Calculated properties

NbW3Mo2 (P4/mmm), neutral point defect V_W (next to 4 Mo and 4 W), 24-atom supercell, elemental reference states by SCAN+rVV10 (remark: doubtful: it includes the strain energy of another functional's geometry) → ΔE_f 4.54 eV
Ca6Sn2O (P-3m1), neutral point defect V_Ca, 27-atom supercell, elemental reference states by hybrid DFT (HSE06) (remark: doubtful: it includes the strain energy of another functional's geometry) → ΔE_f 1.53 eV